{"formula": "gaseous VCpF⁻", "case": "quintet, anion of: (cyclopentadienyl)fluorovanadium", "xc": "ωB97X-D3(BJ)", "remark": "a ground state's spin is unsure; the ion is at best metastable", "Hirshfeld partial charge on vanadium [e]": -0.15, "total Hirshfeld charge of the cyclopentadienyl group [e]": -0.44, "Hirshfeld partial charge on fluorine [e]": -0.41, "Hirshfeld spin density on V": 3.56, "Hirshfeld α − β electron population of the cyclopentadienyl ligand": 0.38, "Hirshfeld spin density on F": 0.07}
{"formula": "hydroxyl-covered monoclinic ZrO₂(-111) with a bridging OH density of 4.5 × 10¹⁴ cm⁻²", "case": "surface O atom (bonded to 2 Zr, and to Hf of the adsorbate; 0.4 Å below the adsorbate-free surface's top heavy atom) beside the adsorbed product of the step O-H* + O-Hf(NMe2)3* → (O)2Hf(NMe2)2* + HNMe2 (earlier: Hf(NMe2)4 binds at O-H and loses NMe2 as HNMe2), coverage 0.75 per nm²", "xc": "HSE06 ΔSCF on r2SCAN+rVV10 geometries", "remark": "its lab check passed, but had no case like this; the product may have lower forms", "binding energy Eb of the oxygen 1s level with respect to the vacuum level of the surface without adsorbates (calibrated to one measured line) [eV]": 534.22, "O 1s chemical shift referenced to the substrate's own O 1s line [eV]": -0.41}